First-principles data

Crystal	Symmetry	Functional	Theoretical bandgap [eV]
trigonal YCoTeO6	P-31c	HSE06	4.63
trigonal KAgFe2Br8	P-3	HSE06	2.43
monoclinic Na3VSiO4(BO3)	P21/m	r2SCAN+U	1.43
hexagonal MoN2	P-6m2	GW (G0W0@r2SCAN)	1.28
UNTe	P4/nmm	HSE06	0.00
tetragonal Sc5Pd4Au	P4/mmm	r2SCAN	0.00
orthorhombic NiInGaO4	Imma	HSE06	2.87
tetragonal Co4ZnGe6	I-42m	r2SCAN	0.00